Calculated properties

Compound, System, Theory, Result
wurtzite-type ZnS with calcium substituted on 33.3% of the cation sites, "fully relaxed, single Zn32Ca16S48 SQS", r²SCAN+rVV10, mean basal-plane Born effective charge of Zn (⊥ c) 1.97 e; mean BEC of Zn along c 1.99 e; mean basal-plane Born effective charge of Ca (⊥ c) 2.18 e; mean BEC of Ca along c 2.40 e; mean basal-plane Born effective charge of S (⊥ c) -2.04 e; mean BEC of S along c -2.13 e
Ce-substituted wurtzite ZnO (cation-site fraction 2.08%) with compensating cation vacancies (cation-site fraction 2.08%), "fully relaxed, single Zn46CeO48 SQS", r²SCAN+rVV10, mean basal-plane Born effective charge of Zn (⊥ c) 2.08 e; mean BEC of Zn along c 2.14 e; mean basal-plane Born effective charge of Ce (⊥ c) 5.11 e; mean BEC of Ce along c 5.36 e; mean basal-plane Born effective charge of O (⊥ c) -2.10 e; mean BEC of O along c -2.17 e